We ran rev-vdW-DF2 on the reaction MoBr4(g) + 2 Al(CH3)3(g) → Mo(s) + 2 Al(CH3)Br2(g) + 2 C2H6(g) (remark: this method missed its lab check, putting depositions too far uphill) and found that its electronic contribution to the reaction energy is -4.80 eV, its Δ_rG at 200 °C, p_i = 1 bar for every gas is -4.81 eV, its Δ_rG at 300 °C, p_i = 1 bar for every gas is -4.85 eV and its Δ_rG at 400 °C, p_i = 1 bar for every gas is -4.87 eV.

When the reaction 2 Mo3Si(s) + SiH2I2(g) → Mo5Si3(s) + MoI2(s) + H2(g) is calculated with RPBE//rev-vdW-DF2 (remark: not checked against measurements), the electronic contribution to the reaction energy is -0.46 eV, the Δ_rG at 200 °C, p_i = 1 bar for every gas is -0.13 eV, the Δ_rG at 300 °C, p_i = 1 bar for every gas is -0.06 eV and the Δ_rG at 400 °C, p_i = 1 bar for every gas is 0.00 eV.

When the reaction TaCp(CO)4(g) + 3 Al(CH3)3(g) → Al3Ta(s) + CpH(g) + 5/2 C2H4(g) + 4 CO(g) + 4 CH4(g) is calculated with r2SCAN+rVV10//rev-vdW-DF2 (remark: this method missed its lab check, putting depositions too far uphill), the electronic contribution to the reaction energy is 2.76 eV, the Δ_rG at 200 °C, p_i = 1 bar for every gas is -1.43 eV, the Δ_rG at 300 °C, p_i = 1 bar for every gas is -2.25 eV and the Δ_rG at 400 °C, p_i = 1 bar for every gas is -3.06 eV.

We ran r2SCAN+rVV10//rev-vdW-DF2 on the reaction 2 Ni(dmap)2(g) + 2 SiHCl3(g) → Ni2Si(s) + 4 CH3N(CH3)CH2C(CH3)O(g) + SiCl4(g) + 2 H2(g) + 2 HCl(g) (dmap: 1-dimethylamino-2-propoxide) (remark: this method missed its lab check, putting depositions too far uphill) and found that its electronic contribution to the reaction energy is 2.75 eV, its Δ_rG at 200 °C, p_i = 1 bar for every gas is -2.28 eV, its Δ_rG at 300 °C, p_i = 1 bar for every gas is -3.19 eV and its Δ_rG at 400 °C, p_i = 1 bar for every gas is -4.09 eV.

We ran optB88-vdW//rev-vdW-DF2 on the reaction 11/4 Mo3Si(s) + SiH3CH3(g) → 5/4 Mo5Si3(s) + Mo2C(s) + 3 H2(g) (remark: not checked against measurements) and found that its electronic contribution to the reaction energy is -0.20 eV, its Δ_rG at 200 °C, p_i = 1 bar for every gas is -1.51 eV, its Δ_rG at 300 °C, p_i = 1 bar for every gas is -1.71 eV and its Δ_rG at 400 °C, p_i = 1 bar for every gas is -1.92 eV.

When the reaction 3 [AlH(CH3)2]2(g) + 1/2 [ScCl3]2(g) → Al3Sc(s) + 3 Al(CH3)2Cl(g) + 6 CH4(g) is calculated with RPBE//rev-vdW-DF2 (remark: this method missed its lab check, putting depositions too far uphill), the electronic contribution to the reaction energy is -2.64 eV, the Δ_rG at 200 °C, p_i = 1 bar for every gas is -5.39 eV, the Δ_rG at 300 °C, p_i = 1 bar for every gas is -6.01 eV and the Δ_rG at 400 °C, p_i = 1 bar for every gas is -6.61 eV.

We ran r2SCAN+rVV10//rev-vdW-DF2 on the reaction MoF6(g) + 7/2 SiH3N(CH3)2(g) → MoSi2(s) + 3/2 SiF4(g) + 7/2 CH3NCH2(g) + 7 H2(g) (remark: this method missed its lab check, putting depositions too far uphill) and found that its electronic contribution to the reaction energy is -2.88 eV, its Δ_rG at 200 °C, p_i = 1 bar for every gas is -7.90 eV, its Δ_rG at 300 °C, p_i = 1 bar for every gas is -8.78 eV and its Δ_rG at 400 °C, p_i = 1 bar for every gas is -9.67 eV.

When the reaction Ir(MeCp)(cod)(g) + 14 HCOOH(g) → Ir(s) + 28 CO(g) + 47/2 H2(g) (cod: 1,5-cyclooctadiene) is calculated with RPBE//rev-vdW-DF2 (remark: this method missed its lab check, putting depositions too far uphill), the electronic contribution to the reaction energy is 29.36 eV, the Δ_rG at 200 °C, p_i = 1 bar for every gas is -1.16 eV, the Δ_rG at 300 °C, p_i = 1 bar for every gas is -6.24 eV and the Δ_rG at 400 °C, p_i = 1 bar for every gas is -11.36 eV.

We ran RPBE//rev-vdW-DF2 on the reaction 2 Ru(EtCp)2(g) + 3 SiH4(g) → Ru2Si3(s) + 8/3 cyclo[C(CHCH3)CHCHCHCH](g) + 8/3 C2H4(g) + 4 CH4(g) (remark: this method missed its lab check, putting depositions too far uphill) and found that its electronic contribution to the reaction energy is -4.42 eV, its Δ_rG at 200 °C, p_i = 1 bar for every gas is -7.52 eV, its Δ_rG at 300 °C, p_i = 1 bar for every gas is -8.25 eV and its Δ_rG at 400 °C, p_i = 1 bar for every gas is -8.96 eV.

When the reaction Co(acac)3(g) + Si2H6(g) → CoSi2(s) + 2 CH3CCH(g) + 3 CH2CO(g) + 3 CO(g) + 13/2 H2(g) (acac: acetylacetonate) is calculated with RPBE//rev-vdW-DF2 (remark: this method missed its lab check, putting depositions too far uphill), the electronic contribution to the reaction energy is 9.42 eV, the Δ_rG at 200 °C, p_i = 1 bar for every gas is -0.96 eV, the Δ_rG at 300 °C, p_i = 1 bar for every gas is -2.79 eV and the Δ_rG at 400 °C, p_i = 1 bar for every gas is -4.63 eV.

We ran RPBE//rev-vdW-DF2 on the reaction Ru(PF3)5(g) + 15 chd(g) → Ru(s) + 15 C6H6(g) + 5 PH3(g) + 15 HF(g) (chd: 1,3-cyclohexadiene) (remark: this method missed its lab check, putting depositions too far uphill) and found that its electronic contribution to the reaction energy is 2.73 eV, its Δ_rG at 200 °C, p_i = 1 bar for every gas is -11.74 eV, its Δ_rG at 300 °C, p_i = 1 bar for every gas is -14.34 eV and its Δ_rG at 400 °C, p_i = 1 bar for every gas is -16.96 eV.

We ran r2SCAN+rVV10//rev-vdW-DF2 on the reaction RuCl4(g) → 1/2 [RuCl4]2(g) (remark: this method missed its lab check, putting depositions too far uphill) and found that its electronic contribution to the reaction energy is -0.63 eV, its Δ_rG at 200 °C, p_i = 1 bar for every gas is -0.20 eV, its Δ_rG at 300 °C, p_i = 1 bar for every gas is -0.12 eV and its Δ_rG at 400 °C, p_i = 1 bar for every gas is -0.04 eV.

We ran rev-vdW-DF2 on the reaction Co(iPr-dad)2(g) + SiHCl3(g) → CoSi(s) + 2 CH3CN(g) + C2H4(g) + 5 C2H2(g) + 2 H2(g) + 3 HCl(g) + 2 NH3(g) (iPr-dad: 1,4-diisopropyl-1,4-diazabutadiene) (remark: this method missed its lab check, putting depositions too far uphill) and found that its electronic contribution to the reaction energy is 16.68 eV, its Δ_rG at 200 °C, p_i = 1 bar for every gas is 5.61 eV, its Δ_rG at 300 °C, p_i = 1 bar for every gas is 3.61 eV and its Δ_rG at 400 °C, p_i = 1 bar for every gas is 1.60 eV.

When the reaction Ni(Me-amd)2(g) + 2 AlH(CH3)2(g) → Ni(s) + 2 Al(Me-amd)(CH3)2(g) + H2(g) (Me-amd: N,N'-dimethylacetamidinate) is calculated with optB88-vdW//rev-vdW-DF2 (remark: this method missed its lab check, putting depositions too far uphill), the electronic contribution to the reaction energy is -4.84 eV, the Δ_rG at 200 °C, p_i = 1 bar for every gas is -4.54 eV, the Δ_rG at 300 °C, p_i = 1 bar for every gas is -4.49 eV and the Δ_rG at 400 °C, p_i = 1 bar for every gas is -4.45 eV.

When the reaction NiCp2(g) + 2/3 Si3H8(g) → NiSi2(s) + 2 CpH(g) + 5/3 H2(g) is calculated with optB88-vdW//rev-vdW-DF2 (remark: this method missed its lab check, putting depositions too far uphill), the electronic contribution to the reaction energy is -2.17 eV, the Δ_rG at 200 °C, p_i = 1 bar for every gas is -3.12 eV, the Δ_rG at 300 °C, p_i = 1 bar for every gas is -3.32 eV and the Δ_rG at 400 °C, p_i = 1 bar for every gas is -3.52 eV.

We ran r2SCAN+rVV10//rev-vdW-DF2 on the reaction Rh(MeCp)(chd)(g) + 33/2 H2(g) → Rh(s) + 12 CH4(g) (chd: 1,3-cyclohexadiene) (remark: this method missed its lab check, putting depositions too far uphill) and found that its electronic contribution to the reaction energy is -14.68 eV, its Δ_rG at 200 °C, p_i = 1 bar for every gas is -9.85 eV, its Δ_rG at 300 °C, p_i = 1 bar for every gas is -9.35 eV and its Δ_rG at 400 °C, p_i = 1 bar for every gas is -8.79 eV.

We ran RPBE//rev-vdW-DF2 on the reaction Pt(acac)2(g) + SiH4(g) → PtSi(s) + 2 CH3C(O)CHCCH2(g) + H2(g) + 2 H2O(g) (acac: acetylacetonate) (remark: this method missed its lab check, putting depositions too far uphill) and found that its electronic contribution to the reaction energy is 0.46 eV, its Δ_rG at 200 °C, p_i = 1 bar for every gas is -2.16 eV, its Δ_rG at 300 °C, p_i = 1 bar for every gas is -2.68 eV and its Δ_rG at 400 °C, p_i = 1 bar for every gas is -3.19 eV.

We ran r2SCAN+rVV10//rev-vdW-DF2 on the reaction Co(acac)2(g) + Al(CH3)3(g) → CoAl(s) + 9/5 CH2CCHCCH(g) + 4 CO(g) + 79/10 H2(g) (acac: acetylacetonate) (remark: this method missed its lab check, putting depositions too far uphill) and found that its electronic contribution to the reaction energy is 15.26 eV, its Δ_rG at 200 °C, p_i = 1 bar for every gas is 5.66 eV, its Δ_rG at 300 °C, p_i = 1 bar for every gas is 4.06 eV and its Δ_rG at 400 °C, p_i = 1 bar for every gas is 2.44 eV.

When the reaction Rh(Me-amd)(CO)2(g) + 2 SiH2I2(g) → RhSi(s) + SiI4(g) + CH3CHNCH3(g) + HCN(g) + 2 CO(g) + 5/2 H2(g) (Me-amd: N,N'-dimethylacetamidinate) is calculated with r2SCAN+rVV10//rev-vdW-DF2 (remark: this method missed its lab check, putting depositions too far uphill), the electronic contribution to the reaction energy is 1.43 eV, the Δ_rG at 200 °C, p_i = 1 bar for every gas is -1.64 eV, the Δ_rG at 300 °C, p_i = 1 bar for every gas is -2.19 eV and the Δ_rG at 400 °C, p_i = 1 bar for every gas is -2.75 eV.

We ran r2SCAN+rVV10//rev-vdW-DF2 on the reaction Ti(N(CH3)2)3Cp(g) + 1/2 [AlI3]2(g) + 7/2 H2(g) → TiAl(s) + CpH(g) + 3 HN(CH3)2(g) + 3 HI(g) (remark: this method missed its lab check, putting depositions too far uphill) and found that its electronic contribution to the reaction energy is 4.93 eV, its Δ_rG at 200 °C, p_i = 1 bar for every gas is 3.37 eV, its Δ_rG at 300 °C, p_i = 1 bar for every gas is 3.01 eV and its Δ_rG at 400 °C, p_i = 1 bar for every gas is 2.66 eV.

When the reaction RuH2(PF3)4(g) + 1/2 [Al(N(CH3)2)3]2(g) → RuAl(s) + 3/2 HN(CH3)2(g) + 4 PF3(g) + 3/2 CH3NCH2(g) + H2(g) is calculated with RPBE//rev-vdW-DF2 (remark: this method missed its lab check, putting depositions too far uphill), the electronic contribution to the reaction energy is 2.63 eV, the Δ_rG at 200 °C, p_i = 1 bar for every gas is -2.74 eV, the Δ_rG at 300 °C, p_i = 1 bar for every gas is -3.76 eV and the Δ_rG at 400 °C, p_i = 1 bar for every gas is -4.77 eV.

We ran r2SCAN+rVV10//rev-vdW-DF2 on the reaction Ru(acac)2(CO)2(g) + 6 Al(CH3CH(CH2)CH3)3(g) → RuAl6(s) + 2 CH3CCC(CH3)O(g) + 7 CH3CH(CH3)CH3(g) + 11 CH3C(CH2)CH3(g) + 2 CO(g) + H2(g) + 2 H2O(g) (acac: acetylacetonate) (remark: this method missed its lab check, putting depositions too far uphill) and found that its electronic contribution to the reaction energy is 7.34 eV, its Δ_rG at 200 °C, p_i = 1 bar for every gas is -7.26 eV, its Δ_rG at 300 °C, p_i = 1 bar for every gas is -10.07 eV and its Δ_rG at 400 °C, p_i = 1 bar for every gas is -12.84 eV.

When the reaction 3 Mo(CO)6(g) + 2 Si2Cl6(g) → Mo3Si(s) + 3 SiCl4(g) + 18 CO(g) is calculated with r2SCAN+rVV10//rev-vdW-DF2 (remark: this method missed its lab check, putting depositions too far uphill), the electronic contribution to the reaction energy is 14.10 eV, the Δ_rG at 200 °C, p_i = 1 bar for every gas is 2.32 eV, the Δ_rG at 300 °C, p_i = 1 bar for every gas is 0.08 eV and the Δ_rG at 400 °C, p_i = 1 bar for every gas is -2.11 eV.

When the reaction TaI5(g) + 13/4 SiH4(g) → TaSi2(s) + 5/4 SiI4(g) + 13/2 H2(g), per TaI5 consumed is calculated with optB88-vdW//rev-vdW-DF2 (remark: this method missed its lab check, putting depositions too far uphill), the electronic contribution to the reaction energy is -1.10 eV, the Δ_rG at 200 °C, p_i = 1 bar for every gas is -2.94 eV, the Δ_rG at 300 °C, p_i = 1 bar for every gas is -3.28 eV and the Δ_rG at 400 °C, p_i = 1 bar for every gas is -3.63 eV.